An O atom (bonded to 2 In and 2 Zn; 2.36 Å from the defect) at an O vacancy with one H 2.7 Å away (charge -1; as H on metal; the missing O was bonded to 4 In; the metals nearest to the vacant site are In at 1.9 Å, In at 2.3 Å, In at 2.6 Å, In at 2.7 Å and In at 2.8 Å) in amorphous In-Ga-Zn oxide (In:Ga:Zn = 3:1:1) was studied in HSE06 on r2SCAN geometries (remark: such values missed their lab check; a learned potential made the glass; it may ionize in a larger cell; metals trap two of the electrons, and in HSE06 such forms are almost never as stable as charge +1; the sign means little, as η is near 1), where its ¹⁷O C_Q equals 2.12 MHz.

An O atom (bonded to 3 Ga and 1 Zn; 3.43 Å from the defect) at interstitial H (charge +1; as a hydroxyl; nearest metals Ga at 2.3 Å, Zn at 2.4 Å, Zn at 2.8 Å, Ga at 3.0 Å and Ga at 3.3 Å) in amorphous gallium zinc oxide with an atomic Ga:Zn ratio of 5:1 was studied in HSE06 on r2SCAN geometries (remark: such values missed their lab check; a learned potential made the glass), where its ¹⁷O C_Q equals 4.00 MHz.

Within LAK on r2SCAN geometries, an O atom (bonded to 1 Ga and 2 Zn at 1.82 to 1.91 Å) (the lower in coupling of 2 such) in amorphous gallium zinc oxide with an atomic Ga:Zn ratio of 2:1 (defect-free, quenched sample 4) (remark: such values missed their lab check; a learned potential made the glass) is found to have a ¹⁷O C_Q of 4.29 MHz.

An O atom (neighbours Ga at 1.84 Å (which has 3 O), Ga at 1.89 Å (4 O), Zn at 2.01 Å (4 O); 1.87 Å from the defect) at an O vacancy with one H 3.8 Å away (charge -1; as H on metal; the missing O was bonded to 3 Ga; the metals nearest to the vacant site are Ga at 1.4 Å, In at 2.1 Å, Zn at 2.4 Å, Ga at 3.3 Å and Ga at 3.4 Å) in amorphous In-Ga-Zn oxide (In:Ga:Zn = 1:3:2) was studied in LAK on r2SCAN geometries (remark: such values missed their lab check; a learned potential made the glass; metals trap two of the electrons, and in HSE06 such forms are almost never as stable as charge +1; the sign means little, as η is near 1), where its ¹⁷O C_Q equals 3.95 MHz and its asymmetry parameter of the nuclear quadrupole interaction equals 0.95.